Calculated properties

Calculations on B(C) (next to 4 V and 2 W) in WVC2 [Pmm2] (x_B = 25%) with PBE yield a mean density of states in a window of roughly ±0.4 eV centred on EF of 0.785 states/eV per atom, a spin polarization near the Fermi level of -4.57 %, a net magnetic moment of the simulation cell (spin only) of 0.460 Bohr magnetons and a maximum site-projected spin moment of 0.131 Bohr magnetons. With LAK, we obtain for MgIn2Sb [Cm] a mean density of states in a window of roughly ±0.4 eV centred on EF of 0.277 states/eV per atom. Calculations on Se(N) (site 4 of 5) in Ta3Nb3CN5 [P4mm] (x_Se = 20%) with PBE+SOC yield a mean density of states in a window of roughly ±0.4 eV centred on EF of 0.417 states/eV per atom. Calculations on Ni substituting for Ag in AuAgSb [P4/nmm] (1 in 8) with LDA yield a mean density of states in a window of roughly ±0.4 eV centred on EF of 0.345 states/eV per atom. With r2SCAN, we obtain for Bi(Ge) (next to 5 Ge and 5 W) in WGeSi [Amm2] (1 of 8 replaced) a mean density of states in a window of roughly ±0.4 eV centred on EF of 0.200 states/eV per atom. With r2SCAN, we obtain for Ni3PtGeSi3 [Pm] a mean density of states in a window of roughly ±0.4 eV centred on EF of 0.294 states/eV per atom and a mixing enthalpy with respect to Pm Ni4GeSi3 and Pm Pt4GeSi3 of -1.637 meV atom⁻¹. With PBEsol, we obtain for In(Cr) in Mo3CrN4 [P-3m1] (1 of 4 replaced) a mean density of states in a window of roughly ±0.4 eV centred on EF of 0.482 states/eV per atom. With LAK, we obtain for N substituting for C in Hf2CO [R-3m] (25% N) a mean density of states in a window of roughly ±0.4 eV centred on EF of 0.250 states/eV per atom. With r2SCAN, we obtain for Se(N) (next to 6 W) in Ta2W2CN3 [P3m1] (1 of 12 replaced) a mean density of states in a window of roughly ±0.4 eV centred on EF of 0.262 states/eV per atom. With LDA, we obtain for GeSe2 [P-3m1] (remark: doubtful) a mean density of states in a window of roughly ±0.4 eV centred on EF of 0.330 states/eV per atom. With LDA, we obtain for Sc(Ti) in TiTaSi4 [C2] (1 of 5 replaced) a mean density of states in a window of roughly ±0.4 eV centred on EF of 0.388 states/eV per atom. Calculations on CsCl-type BeCo with PBE+rVV10L yield a mean density of states in a window of roughly ±0.4 eV centred on EF of 0.890 states/eV per atom, a spin polarization near the Fermi level of -39.64 %, a maximum site-projected spin moment of 0.381 Bohr magnetons, a polarization-averaged intraband plasma energy of 7.152 eV and a mean ρ0 × λ over crystal directions of 4.733 10⁻¹⁶ Ω m². Calculations on C15 ZrV2 with PBEsol (remark: doubtful) yield a mean density of states in a window of roughly ±0.4 eV centred on EF of 1.704 states/eV per atom. Calculations on a neutral O vacancy (site 3 of 3) in WIr3O8 [Cmmm] (24-atom cell) with r2SCAN+rVV10 yield a mean density of states in a window of roughly ±0.4 eV centred on EF of 0.431 states/eV per atom. Calculations on Ti(Se)^0 (site 7 of 7) in TiPt3SSe7 [Pm] (simulation box of 24 atoms) with r2SCAN+rVV10 yield a mean density of states in a window of roughly ±0.4 eV centred on EF of 0.228 states/eV per atom. Calculations on Li2Ga [Cmcm] with PBEsol yield a mean density of states in a window of roughly ±0.4 eV centred on EF of 0.254 states/eV per atom. With PBE, we obtain for N(C) (next to 6 Zr) in Hf2Zr2WC5 [R-3m] (x_N = 20%) a mean density of states in a window of roughly ±0.4 eV centred on EF of 0.258 states/eV per atom. Calculations on Ag(In) in InAu2Bi [P-6m2] (x_Ag = 25%) with r2SCAN yield a mean density of states in a window of roughly ±0.4 eV centred on EF of 0.341 states/eV per atom. With PBEsol, we obtain for La3In4Ga [I4/mcm] a mean density of states in a window of roughly ±0.4 eV centred on EF of 0.687 states/eV per atom. Calculations on SnMoSe4 [P-6m2] with r2SCAN yield a mean density of states in a window of roughly ±0.4 eV centred on EF of 0.242 states/eV per atom. Calculations on MnVO4 [Cmcm] with PBEsol yield a mean density of states in a window of roughly ±0.4 eV centred on EF of 0.432 states/eV per atom, a spin polarization near the Fermi level of -58.05 % and a maximum site-projected spin moment of 1.805 Bohr magnetons. With r2SCAN, we obtain for a neutral Be-on-Ga antisite in Be2Ir4GaAl [R-3m] (32-atom cell) a mean density of states in a window of roughly ±0.4 eV centred on EF of 0.344 states/eV per atom. Calculations on Li(Ga) in Ga2Al3 [C2/m] (1 of 12 replaced) with PBEsol (remark: doubtful) yield a mean density of states in a window of roughly ±0.4 eV centred on EF of 0.367 states/eV per atom. Calculations on S substituting for C (site 3 of 3) in Hf2CN [C2] (1 in 9) with rev-vdW-DF2 yield a mean density of states in a window of roughly ±0.4 eV centred on EF of 0.224 states/eV per atom.